gas-phase ion-pair formation e⁻ + Zr(vinyl)4 → Zr(vinyl)3⁺ (rearranged) + C2H3⁻ + e⁻ by PBE0-D3(BJ)//ωB97X-D3(BJ) (remark: not checked against measurements) => Eth (thermochemical, 0 K) 8.00 eV
reaction Ru(cyclo[CH2CHCHCHCHCH])(cymene)* → Ru(cymene)* + cyclo[CH2CHCHCHCHCH]* on Ru(10-15), cymene: p-cymene by harmonic transition-state theory on RPBE//rev-vdW-DF2 => 200 °C forward rate constant, log10(k/s⁻¹) 10.4, 300 °C forward rate constant, log10(k/s⁻¹) 10.8, 400 °C forward rate constant, log10(k/s⁻¹) 11.2, log10(k_rev/s⁻¹) at 300 °C, per site at unit coverages 4.0
gaseous IrI2⁺, triplet, cation of: iridium diiodide by r2SCAN-D4//ωB97X-D3(BJ) (remark: the singlet is spin-contaminated, so the true gap is probably about twice this; a ground state's spin is unsure) => E(singlet) − E(triplet) 0.15 eV
gaseous ReBr4⁺, triplet, cation of: rhenium tetrabromide by ωB97X-D3(BJ) => zero-point energy correction 0.103 eV, lowest normal-mode frequency (harmonic) 69 cm-1, highest ν_harm 337 cm-1
Σ83 (735)[11-2] symmetric tilt grain boundary in bcc W by r2SCAN => shortest tungsten-tungsten distance 2.44 Å
electron-impact ion-pair formation from gas-phase CF3CHO producing CF3⁻ and HCO⁺, parent molecule: trifluoroacetaldehyde by r2SCAN-D4//ωB97X-D3(BJ) (remark: not checked against measurements) => Eth (thermochemical, 0 K) 10.17 eV
gas-phase reaction SnCl3Br → SnCl2Br + Cl by r2SCAN-D4//PBE0-D3(BJ) => bond dissociation enthalpy at 298 K 336.7 kJ mol⁻¹
adsorbed silver cluster of 3 atoms on clean monoclinic HfO2(-111), no reaction with the surface by PBEsol (remark: the same calculation in r2SCAN+rVV10 missed its lab check) => energy of the heaped or upright form less the flat-lying form 0.20 eV
amorphous Si3N4 with 4.3 NH2 and 4.3 NH per nm², reaction Mo(CO)6 → MoC6O6(NH2)* (in which the surface's Si-N bond parts, with what it took from the surface in brackets) at a full inhibitor layer of trichloro(propyl)silane (bound by Si(nPr)Cl3 + H* → SiC3H7Cl2* + HCl; 2.6 per nm²), 1.16 nm² cell by optB88-vdW//r2SCAN+rVV10 (remark: not checked against measurements; its edge-sharing tetrahedra may be unusually reactive; one patch of a glass that a learned potential made; the slab has a lower form) => reaction energy with the products still adsorbed, referenced to the separated reactants 1.29 eV
gas-phase dissociative electron attachment e⁻ + SiMe2Cl → SiMeCl + CH3⁻ by r2SCAN-D4//ωB97X-D3(BJ) (remark: not checked against measurements) => Eth (thermochemical, 0 K) 2.64 eV
methylated amorphous SiO2 (a model of SiOCH), with 2.8 Si-CH3 and 1.4 OH per nm², (1-ethyl-1,4-cyclohexadiene)(ethylbenzene)ruthenium adsorbed on a full inhibitor layer of bis(dimethylamino)dimethylsilane (bound by SiMe2(NMe2)2 + H* → SiC4H12N* + C2H7N; 0.7 per nm²), 1.45 nm² cell by transition-state theory on ωB97M-V//r2SCAN+rVV10 (remark: not checked against measurements; one patch of a glass that a learned potential made; the slab may have a lower form; with estimated vibrations) => log10 of the first-order rate constant for molecular desorption in s⁻¹ at 150 °C 10.5, log10 of the first-order rate constant for molecular desorption in s⁻¹ at 250 °C 12.2
amorphous InGaZnO4 with a low mass density of 4.75 g cm⁻³, O atom (of a hydroxyl; neighbours Ga at 1.82 Å (which has 4 O), In at 2.24 Å (6 O); H at 1.006 Å; 1.01 Å from the defect) at interstitial H (charge -1; as a hydroxyl; nearest metals Ga at 2.4 Å, In at 2.5 Å, In at 2.6 Å, In at 2.8 Å and Ga at 3.0 Å) by r2SCAN (remark: not checked against measurements; a learned potential made the glass; it may ionize in a larger cell; metals trap two of the electrons, and in HSE06 such forms are almost never as stable as charge +1; without the cell's charged background, about 0.2 eV higher per unit of positive charge; with the core hole its sign may differ) => initial-state O 1s core-level shift (CLS) from the mean O binding energy in the defect-free film 0.27 eV, ΔEB(O 1s, initial state) with respect to the same site in the defect-free cell 0.39 eV
the reaction CH2CN* → CHCN* + H* on Mo(110) by rev-vdW-DF2 (remark: this method missed its lab check) => ETS − EIS, with the adsorbed reactant as initial state 0.69 eV
hexagonal gallium nitride, Sb_Ga center, at the chemical-potential limit giving the lowest formation energy, Δμ(Sb) = -0.2 eV, Δμ(Ga) = -0.27 eV (elemental references) by r2SCAN with HSE06 band edges (remark: not checked against measurements) => formation energy at the VBM for charge state +2 -0.26 eV, formation energy at the VBM for charge state +1 2.20 eV, formation energy at the VBM for charge state 0 5.00 eV, defect formation enthalpy with the Fermi energy at midgap 2.95 eV
Ge(100)-(2×1), with one H on each dimer atom, etch step (*Ge)GeF3 + HF(g) + H2O(g) → *GeH + GeF4(g) + H2O(g) (HF breaking the last Ge-Ge back bond, with H2O as the proton's relay; once the site has reacted with 2 HF), 1.28 nm² cell by transition-state theory on r2SCAN+rVV10 (remark: this method missed its lab check on barriers) => log10 of the elementary-step rate constant in s⁻¹ from the adsorbed state at T = 25 °C -22.7, log10 of the elementary-step rate constant in s⁻¹ from the adsorbed state at T = 250 °C -8.4, log10 of the elementary-step rate constant in s⁻¹ from the adsorbed state at T = 600 °C -0.8
zinc-blende indium phosphide (F-43m), Mg_In center by HSE06 => nearest-neighbour Mg–P distance, charge state -1 2.51 Å, off-center distance of the Mg dopant, charge state -1 0.05 Å
thermal ALD of Al3Ta on Al-terminated Al3Ta(110) from Ta(CH3)3Cl2, then AlH(CH3)2, doses: 10 Pa for 2 s then 100 Pa for 10 s, with 5 s purges by a mean-field microkinetic model on rev-vdW-DF2 (worse than guessing on published processes) (remark: this model missed its lab check; growth from the precursor alone may be false; the model has no sink for the precursor's carbon, so any that stays limits growth; whether it grows is reversed if a metal atom can join or leave the film with one halogen; saturation is unsure, as dense layers rebuild the surface; the cycles deposit an excess of the co-reactant's metal, off the film's composition; the amount may depend on the film's assumed reach; the co-reactant alone keeps depositing its own metal) => net GPC (Al, 300 °C) 430 atoms/nm², net GPC (Ta, 300 °C) 18 atoms/nm²
NiW2B2 (Immm), r2SCAN-optimized geometry with lattice parameters a < b < c by LAK + Boltzmann transport with a constant mean free path (remark: the same calculation in r2SCAN missed its lab check) => apparent carrier concentration from the magnitude of the mean Hall coefficient at 295 K 2.78 ×10²² cm⁻³, Hall mobility per nanometre of carrier mean free path (T = 295 K) 1.25 cm² V⁻¹ s⁻¹
a-InGaZnO (In:Ga:Zn = 1:3:6), Ga atom (neighbours O at 1.85, 1.85 and 1.88 Å; nearest metal Zn at 2.79 Å; 1.74 Å from the defect) with the most spin in its sphere at an O vacancy (charge +1; the missing O was bonded to 1 Ga and 2 Zn; nearest metals Zn at 1.7 Å, Ga at 1.7 Å, Zn at 2.3 Å, Zn at 2.6 Å and Ga at 3.3 Å) by LAK on r2SCAN geometries (remark: a learned potential made the glass; this form is never the stable one in HSE06) => s contribution to the local spin moment in the PAW sphere 0.080 electrons, l = 1 projected spin population in the atom's PAW augmentation sphere 0.102 electrons, d-projected spin population within the atomic PAW sphere 0.006 electrons
w-aluminum nitride, Er_Al center, defect charge q = 0, n_def = 1 × 10^20 cm^-3, orientation-averaged by r2SCAN + T-matrix and Boltzmann transport (remark: this method missed its lab check) => lattice thermal conductivity at 300 K with defect scattering from the mass difference only 125 W m⁻¹ K⁻¹, lattice thermal conductivity at 300 K with defect scattering from force-constant changes only 191 W m⁻¹ K⁻¹
CH3OH on Al/Co-terminated CoAl(110) by rev-vdW-DF2 => ΔE_ZPE,ads 0.04 eV, net QTAIM charge on the adsorbate -0.11 e, work function shift on adsorption at 1 adsorbate per 0.91 nm² -0.92 eV, maximum harmonic vibrational wavenumber of the adsorbate 3474 cm-1
pristine TiN(100), MoCl5 adsorbed on a full inhibitor layer of 1-hexyne (bound by BuCCH → C6H9* + ½ H2; 5.6 per nm²), less one molecule per cell,, surface cell area 1.78 nm² by transition-state theory on r2SCAN+rVV10 (remark: not checked against measurements; the adsorbed precursor is ionized, so this holds only at about one per cell; with estimated vibrations) => kB T² d ln k_des/dT for molecular desorption at 400 °C 1.55 eV, base-10 logarithm of the Arrhenius A factor for non-dissociative desorption in s⁻¹ at 400 °C 16.8, log10 of the first-order rate constant for molecular desorption in s⁻¹ at 250 °C 1.9, log10 of the first-order rate constant for molecular desorption in s⁻¹ at 400 °C 5.3, log10 of the first-order rate constant for molecular desorption in s⁻¹ at 550 °C 7.4
Cl_i defect in amorphous Ga-Zn oxide, cation ratio Ga:Zn = 1:5, EF − E_CBM = 0, Δμ = 0 with respect to ½Cl2 by DD-PBE0 (remark: a learned potential made the glass; not checked against measurements) => root-mean-square deviation of the formation energy from its site average, charge -1 0.34 eV
surface step BH2OC(CH3)(CHC(CH3)(O))* → BHOC(CH3)(CHC(CH3)(O))* + H* on the Rh(211) surface by rev-vdW-DF2 => breaking B-H bond distance at the TS 1.68 Å, imaginary frequency of the transition state (magnitude, rigid slab) 232 cm-1, net Bader charge on the adsorbate in the activated complex -0.35 e, zero-point energy contribution to the forward activation barrier -0.04 eV